crystal	system	theory	remark	U_eff (q = 0) [eV]
a Ge vacancy near the interface of HfO2 on Ge(001)	7.5 Å into the Ge from interface 1, the upper (001) face of Ge against HfO2, at a site bonded to 4 Ge	HISS	one site in one model; includes a wider rearrangement of the stack; a nearby site is lower; a lower state of another sort isn't counted; not converged with the cell's size; the same calculation in HSE06 missed its lab check	0.46